Co<sub>5</sub>Pt<sub>2</sub>Pd (No. 160), nickel replacing platinum (site 1 of 2), 12.5% Ni substitution
functional: r²SCAN
lattice parameter a: 2.626 Å
length of lattice vector c: 50.36 Å
⟨d⟩ from the doped site to its 12 NNs: 2.609 Å
relative change in mean atomic volume: -1.467 %

SrAcO<sub>2</sub>I (No. 107), chlorine replacing iodine, 20% Cl substitution
functional: HSE
lattice parameter a: 4.284 Å
length of lattice vector c: 14.02 Å
⟨d⟩ from the doped site to its 22 NNs: 4.095 Å
relative change in mean atomic volume: -1.116 %

KNaGe<sub>2</sub>As<sub>2</sub>, thin film exposing the (11-20) face, film thickness ~8 Å
functional: GGA-PBEsol
lattice parameter a: 6.611 Å
lattice parameter b: 11.88 Å
⟨d<sub>NN</sub>⟩: 2.634 Å
out-of-plane distance between the outermost atoms: 7.108 Å

Cd<sub>4</sub>Zn<sub>2</sub>Se<sub>5</sub>Te (No. 156)
functional: HSE
lattice parameter a: 4.278 Å
length of lattice vector c: 21.22 Å